Calculated properties

aluminium nitride (AlN) by r2SCAN (remark: signs depend on the cell's orientation) → Pockels tensor component r13 (electronic part) 0.03 pm/V, Pockels tensor component r51 (electronic part) 0.03 pm/V
tetragonal MnLiRbTe2 (space group I-4m2) by r²SCAN with spin–orbit coupling → Mn orbital moment for magnetization along the c axis 0.036 Bohr magnetons, Mn orbital moment for magnetization along [1 −1 0] 0.030 Bohr magnetons
tetragonal lutetium orthotantalate (LuTaO4) (space group I41/a), native O interstitial (O_i), in the growth that favours it most by r²SCAN with HSE06 band edges (remark: further charges may be stable) → formation energy E_f of the defect with charge +2 for a Fermi level at the top of the valence band 1.10 eV
monoclinic TeSe2 (space group P21) by r²SCAN with spin–orbit coupling (remark: The undoped crystal's own electrons and holes change the coefficient by 10 μV/K or more up to 10¹⁸ per cm³ at 900 K, and the second set's often at heavier doping and lower temperature too. Those values hang on the gap, and on giving electrons and holes the same relaxation time. r2SCAN usually makes a gap too narrow. HSE06 gives these bands a gap of 1.25 eV) → 600 K undoped thermopower along the axis of second-highest σ 17 μV K⁻¹
monoclinic In2MnBiS6 (space group P21/m) by r²SCAN+rVV10 → root-mean-square displacement of Bi along one axis at 298 K 0.118 Å, root-mean-square displacement of Mn along one axis at 298 K 0.135 Å, root-mean-square displacement of In along one axis at 298 K 0.109 Å, root-mean-square displacement of S along one axis at 298 K 0.113 Å
rhombohedral MoNa3O3F3 (space group R3) by r2SCAN → u_rms of Na along c at 298 K 0.127 Å, rms vibrational amplitude of sodium in a direction perpendicular to c at 298 K 0.114 Å, u_rms of Mo along c at 298 K 0.086 Å, rms vibrational amplitude of molybdenum in a direction perpendicular to c at 298 K 0.085 Å, u_rms of O along c at 298 K 0.124 Å, rms vibrational amplitude of oxygen in a direction perpendicular to c at 298 K 0.112 Å
Na14Cd2O9 (space group P-3), Li on Cd's site, in the growth that favours it most by r²SCAN with HSE06 band edges (remark: further charges may be stable) → formation energy E_f of the defect with charge 0 for a Fermi level at the top of the valence band 0.72 eV
Ag2HgSnTe2Se2 (space group C2) by GW (G0W0 from HSE06) → theoretical band gap Eg 0.64 eV
tetragonal CoMnZrHf (space group P4mm) by r²SCAN with spin–orbit coupling → Hf orbital moment for magnetization along the c axis -0.037 Bohr magnetons, Zr orbital moment for magnetization along the c axis -0.017 Bohr magnetons, Hf orbital moment for magnetization along the a axis -0.023 Bohr magnetons, Zr orbital moment for magnetization along the a axis -0.015 Bohr magnetons
HfZr3O8 (space group I-42m), Al on Hf's site, in the growth that favours it most by r²SCAN with HSE06 band edges → formation energy for EF in the middle of the band gap 0.45 eV
cubic Cr4InCuS8 (space group F-43m) by r²SCAN with spin–orbit coupling → Cr orbital moment for magnetization along the c axis -0.017 Bohr magnetons, Cr orbital moment for magnetization along the a axis -0.017 Bohr magnetons
film of ditantalum nitride (10-10) on orthorhombic bismuth vanadate (010) by r²SCAN+rVV10 with HSE06 band edges (remark: this method failed a lab check: a barrier's change between two metals on one substrate) → Schottky barrier Φn 0.28 eV